Simulation summary

Compound, Space group, Method, Remark, ΔEf [eV/atom]
AlB3As4, Cm, rSCAN, doubtful: it includes the strain energy of another functional's geometry, -0.06
TiCuPtAl, F-43m, DFT-HSE06, -, -0.84
Lu2SnSe (lutetium tin selenide), R-3m, DFT-HSE06, doubtful: it includes the strain energy of another functional's geometry, -1.22
LaPdSi (lanthanum palladium silicide), I4_1md, PET-OMat-S (machine-learned potential), -, -0.93